Relaxed structures from a DFT study of these cases, among others:
- the reaction BaH* + F* + H2(g) → BaH2* + HF(g) at a top Ba atom (originally bonded to 7 F) on BaF2(111)
- the reaction BaH2* → Ba vacancy + BaH2(g) at a top Ba atom (originally bonded to 7 F) on BaF2(111)
- the reaction Ba* + 2 F* → Ba vacancy + BaF2(g) at a top Ba atom (originally bonded to 7 F) on BaF2(111)
- the reaction Ba* + 2 F* + 2 H2(g) → Ba vacancy + BaH2(g) + 2 HF(g) at a top Ba atom (originally bonded to 7 F) on BaF2(111)
- the etch reaction BaF2(s) + 2 H2(g) → BaH2(g) + 2 HF(g) of bulk BaF2 (Fm-3m)
- the reaction BaH* + F* + SiH4(g) → BaH2* + SiH3F(g) at a top Ba atom (originally bonded to 7 F) on BaF2(111)
- the reaction Ba* + 2 F* + 2 SiH4(g) → Ba vacancy + BaH2(g) + 2 SiH3F(g) at a top Ba atom (originally bonded to 7 F) on BaF2(111)
- a top Ba atom (originally bonded to 7 F) carrying 1 H (the surface has 1 F fewer) on BaF2(111)

They can include metastable forms and reference structures, such as a clean host or a free molecule. Learned potentials proposed many of the starting structures, and made any amorphous part.

A slab (Ba27F52H2), relaxed in r2SCAN+rVV10 with the first 18 atoms held:
81
Lattice="13.0726 0 0 6.5363 11.3212 0 0 0 27.5" pbc="T T F"
F 0 -0.001 6
F 4.357 -0.001 6
F 8.715 -0.001 6
F 2.179 3.773 6
F 6.536 3.773 6.001
F 10.894 3.773 6.001
F 4.357 7.547 6.001
F 8.715 7.547 6.001
F 13.072 7.547 6
Ba 4.357 2.515 6.801
Ba 8.715 2.515 6.802
Ba 13.072 2.515 6.801
Ba 6.536 6.289 6.801
Ba 10.893 6.289 6.801
Ba 15.251 6.289 6.801
Ba 8.715 10.063 6.801
Ba 13.072 10.063 6.801
Ba 17.43 10.063 6.801
F 2.178 1.257 7.704
F 6.536 1.257 7.701
F 10.894 1.256 7.71
F 4.358 5.031 7.707
F 8.714 5.031 7.709
F 13.072 5.031 7.707
F 6.535 8.804 7.712
F 10.893 8.805 7.704
F 15.252 8.805 7.707
F 4.356 2.516 9.433
F 8.716 2.516 9.437
F 13.071 2.515 9.438
F 6.536 6.29 9.439
F 10.893 6.288 9.438
F 15.251 6.29 9.437
F 8.712 10.061 9.437
F 13.073 10.061 9.434
F 17.431 10.062 9.439
Ba 2.18 1.259 10.344
Ba 6.535 1.257 10.338
Ba 4.359 5.031 10.348
Ba 13.072 5.031 10.349
Ba 10.894 8.805 10.344
Ba 15.251 8.806 10.347
Ba 10.895 1.255 10.353
Ba 8.713 5.032 10.353
Ba 6.534 8.803 10.357
F 10.892 11.319 11.249
F 8.711 0.003 11.256
F 2.182 3.776 11.257
F 6.537 3.768 11.255
F 10.889 3.771 11.266
F 13.076 7.548 11.258
F 17.425 7.544 11.264
F 8.715 7.552 11.264
F 6.54 11.318 11.264
F 6.523 1.25 12.974
F 10.895 1.236 12.997
F 2.188 1.266 12.98
F 4.377 5.03 12.993
F 8.697 5.043 12.997
F 13.071 5.03 12.986
F 6.517 8.793 13.01
F 10.905 8.809 12.98
F 15.259 8.822 12.993
Ba 0.024 0.013 13.899
Ba 4.358 0 13.889
Ba 8.688 0.013 13.894
Ba 6.534 3.744 13.894
Ba 2.183 3.773 13.894
Ba 10.891 3.772 13.898
Ba 13.074 7.55 13.893
Ba 17.404 7.533 13.9
Ba 8.737 7.561 13.899
F 4.355 2.507 14.687
F 8.711 2.513 14.674
F 13.078 2.52 14.679
F 10.901 6.291 14.679
F 15.242 6.284 14.676
F 8.728 10.07 14.676
F 13.064 10.065 14.687
H 6.541 6.277 14.866
H 17.422 10.071 14.866

A slab (Ba27F52H2), relaxed in r2SCAN+rVV10 with the first 18 atoms held:
81
Lattice="13.0726 0 0 6.5363 11.3212 0 0 0 27.5" pbc="T T F"
F 0 -0.001 6
F 4.357 -0.001 6
F 8.715 -0.001 6
F 2.179 3.773 6
F 6.536 3.773 6.001
F 10.894 3.773 6.001
F 4.357 7.547 6.001
F 8.715 7.547 6.001
F 13.072 7.547 6
Ba 4.357 2.515 6.801
Ba 8.715 2.515 6.802
Ba 13.072 2.515 6.801
Ba 6.536 6.289 6.801
Ba 10.893 6.289 6.801
Ba 15.251 6.289 6.801
Ba 8.715 10.063 6.801
Ba 13.072 10.063 6.801
Ba 17.43 10.063 6.801
F 2.178 1.258 7.706
F 6.536 1.257 7.707
F 10.894 1.258 7.708
F 4.356 5.032 7.71
F 8.715 5.031 7.708
F 13.073 5.031 7.71
F 6.536 8.805 7.695
F 10.894 8.805 7.706
F 15.251 8.804 7.71
F 4.357 2.516 9.438
F 8.715 2.515 9.439
F 13.071 2.516 9.438
F 6.535 6.288 9.435
F 10.894 6.288 9.438
F 15.252 6.29 9.44
F 8.714 10.062 9.432
F 13.074 10.062 9.438
F 17.428 10.063 9.435
Ba 2.178 1.256 10.345
Ba 6.537 1.258 10.349
Ba 6.537 8.805 10.334
Ba 10.891 8.805 10.345
Ba 10.894 1.256 10.351
Ba 4.355 5.034 10.354
Ba 8.714 5.031 10.351
Ba 13.074 5.032 10.353
Ba 15.251 8.802 10.354
F 4.357 -0.001 11.256
F 2.179 3.768 11.262
F 6.532 3.776 11.264
F 10.898 3.776 11.264
F 8.712 7.548 11.26
F 13.068 7.549 11.262
F 4.364 7.551 11.267
F 6.535 11.318 11.26
F 15.251 11.316 11.264
F 2.177 1.248 12.985
F 6.537 1.258 12.988
F 10.892 1.262 12.99
F 4.334 5.041 13.002
F 8.718 5.028 12.991
F 13.093 5.043 12.999
H 6.545 8.81 12.985
F 10.885 8.808 12.985
F 15.248 8.78 13.002
Ba 13.072 0.012 13.902
Ba 2.178 3.745 13.9
Ba 6.533 3.776 13.897
Ba 10.896 3.775 13.899
Ba 8.726 7.542 13.901
Ba 4.371 7.555 13.907
Ba 13.048 7.561 13.9
Ba 10.891 11.32 13.892
Ba 15.25 11.318 13.897
F 4.36 2.506 14.685
F 8.714 2.515 14.689
F 13.071 2.519 14.695
F 6.544 6.295 14.68
F 10.896 6.286 14.695
F 8.71 10.06 14.69
F 13.066 10.07 14.686
F 17.439 10.066 14.68
H 15.243 6.284 14.901

A slab (Ba27F52H2), relaxed in r2SCAN+rVV10 with the first 18 atoms held:
81
Lattice="13.0726 0 0 6.5363 11.3212 0 0 0 27.5" pbc="T T F"
F 0 -0.001 6
F 4.357 -0.001 6
F 8.715 -0.001 6
F 2.179 3.773 6
F 6.536 3.773 6.001
F 10.894 3.773 6.001
F 4.357 7.547 6.001
F 8.715 7.547 6.001
F 13.072 7.547 6
Ba 4.357 2.515 6.801
Ba 8.715 2.515 6.802
Ba 13.072 2.515 6.801
Ba 6.536 6.289 6.801
Ba 10.893 6.289 6.801
Ba 15.251 6.289 6.801
Ba 8.715 10.063 6.801
Ba 13.072 10.063 6.801
Ba 17.43 10.063 6.801
F 2.18 1.258 7.709
F 6.536 1.256 7.708
F 10.893 1.258 7.708
F 4.355 5.031 7.699
F 8.716 5.031 7.71
F 13.072 5.031 7.709
F 6.537 8.805 7.698
F 10.894 8.806 7.707
F 15.251 8.804 7.71
F 4.358 2.516 9.435
F 8.713 2.516 9.439
F 13.074 2.515 9.44
F 6.536 6.289 9.434
F 10.894 6.29 9.438
F 15.252 6.291 9.435
F 8.714 10.062 9.436
F 13.072 10.063 9.439
F 17.428 10.061 9.437
Ba 4.356 5.034 10.342
Ba 6.535 8.805 10.34
Ba 2.18 1.259 10.352
Ba 6.538 1.259 10.351
Ba 10.896 1.256 10.351
Ba 8.713 5.031 10.353
Ba 13.072 5.03 10.351
Ba 10.891 8.804 10.35
Ba 15.25 8.804 10.352
F 4.357 0 11.264
F 8.713 0 11.264
F 2.182 3.774 11.267
F 6.533 3.776 11.27
F 10.892 3.772 11.261
F 4.359 7.544 11.275
F 8.712 7.549 11.269
F 13.07 7.546 11.262
F 6.536 11.317 11.266
F 2.174 1.259 12.995
F 6.539 1.256 12.994
F 10.895 1.26 12.99
H 4.351 5.028 12.999
F 8.721 5.028 12.995
F 13.07 5.028 12.99
H 6.534 8.809 12.996
F 10.896 8.802 12.993
F 15.246 8.805 12.997
Ba 4.355 0.001 13.894
Ba 8.714 -0.001 13.899
Ba 13.07 0.013 13.908
Ba 6.549 3.769 13.908
Ba 10.894 3.771 13.899
Ba 15.236 3.767 13.909
Ba 8.728 7.539 13.907
Ba 13.071 7.544 13.896
Ba 17.415 7.555 13.918
F 4.357 2.52 14.695
F 8.726 2.508 14.708
F 13.059 2.52 14.723
F 6.53 6.291 14.684
F 10.903 6.282 14.709
F 15.244 6.279 14.705
F 8.712 10.06 14.69
F 13.069 10.063 14.699
F 17.433 10.072 14.703

A slab (Ba27F52H2), relaxed in r2SCAN+rVV10 with the first 18 atoms held:
81
Lattice="13.0726 0 0 6.5363 11.3212 0 0 0 27.5" pbc="T T F"
F 0 -0.001 6
F 4.357 -0.001 6
F 8.715 -0.001 6
F 2.179 3.773 6
F 6.536 3.773 6.001
F 10.894 3.773 6.001
F 4.357 7.547 6.001
F 8.715 7.547 6.001
F 13.072 7.547 6
Ba 4.357 2.515 6.801
Ba 8.715 2.515 6.802
Ba 13.072 2.515 6.801
Ba 6.536 6.289 6.801
Ba 10.893 6.289 6.801
Ba 15.251 6.289 6.801
Ba 8.715 10.063 6.801
Ba 13.072 10.063 6.801
Ba 17.43 10.063 6.801
F 2.178 1.258 7.708
F 6.536 1.257 7.705
F 10.894 1.257 7.708
F 4.358 5.032 7.711
F 8.714 5.031 7.711
F 13.072 5.031 7.707
F 6.536 8.804 7.699
F 10.894 8.805 7.705
F 15.251 8.805 7.705
F 4.356 2.517 9.438
F 8.715 2.517 9.438
F 13.072 2.514 9.439
F 6.536 6.289 9.438
F 10.892 6.288 9.438
F 15.253 6.288 9.438
F 8.713 10.062 9.435
F 13.072 10.062 9.435
F 17.431 10.062 9.435
Ba 6.536 1.256 10.343
Ba 13.072 5.03 10.349
Ba 6.536 8.802 10.342
Ba 10.893 8.805 10.345
Ba 15.25 8.805 10.345
Ba 2.178 1.257 10.351
Ba 10.895 1.256 10.351
Ba 4.359 5.034 10.355
Ba 8.712 5.033 10.355
F 4.355 -0.001 11.256
F 8.716 0 11.256
F 2.183 3.775 11.263
F 6.536 3.768 11.263
F 10.889 3.775 11.264
F 13.072 7.545 11.255
F 8.718 7.551 11.269
F 17.426 7.551 11.269
F 6.536 11.314 11.268
F 6.536 1.242 12.982
F 2.175 1.262 12.991
F 10.896 1.261 12.991
F 4.373 5.041 13.004
F 8.699 5.041 13.004
F 13.072 5.028 12.986
H 6.536 8.778 13.001
F 10.91 8.808 12.985
F 15.234 8.809 12.985
Ba 13.072 0.012 13.907
Ba 6.536 3.744 13.898
Ba 2.179 3.773 13.9
Ba 10.892 3.773 13.899
Ba 13.072 7.546 13.894
Ba 8.759 7.553 13.91
Ba 17.385 7.553 13.91
Ba 10.895 11.319 13.892
Ba 15.249 11.319 13.892
F 4.356 2.505 14.685
F 8.716 2.505 14.685
F 13.072 2.526 14.702
F 10.914 6.283 14.701
F 15.23 6.283 14.701
F 8.718 10.065 14.679
F 13.072 10.063 14.698
F 17.426 10.065 14.679
H 6.537 6.29 14.89

A molecule (BaH2), relaxed in r2SCAN+rVV10:
3
BaH2
Ba 0.175 -0.118 0.803
H 0.938 1.643 -0.392
H -1.113 -1.525 -0.411
